| Crystal | Symmetry | System | Functional | Remark | Result |
|---|---|---|---|---|---|
| LiCuIn₂Se₄ | I4̄, No. 82 | - | r²SCAN+rVV10 | - | ΔE for the lowest-energy site swap of two unlike atoms -0.02 eV |
| NiGeF6 | R-3 | - | r²SCAN+U | - | magnetization M 0.00 μ_B/atom |
| Hf₂ON₂ | P1, No. 1 | - | hybrid DFT (HSE06) | - | calculated E_gap 3.07 eV |
| SrNiGe₂ | Cmcm, No. 63 | - | DFT (r2SCAN) | - | G-modulus 44 GPa; elastic modulus 110 GPa |
| Y₈MnAl₇O₂₄ | P1̄, No. 2 | - | r²SCAN0 | the magnetic order is undecided | maximum on-site magnetic moment 3.32 μ_B; μ0M 0.11 T |
| BaW₂TeO₉ | P2₁, No. 4 | - | hybrid DFT (HSE06) | - | calculated Eg^dir 4.77 eV; calculated band gap with SOC 4.55 eV |
| BaNd₂NiO₅ | Immm, No. 71 | (0 1 1) surface plane | DFT (r2SCAN) | - | surface energy σ 1.03 J/m2 |
| Bi₂S₆O₂₁ | P1̄, No. 2 | - | DFT (r2SCAN) | - | volume 13.5 Å3/atom |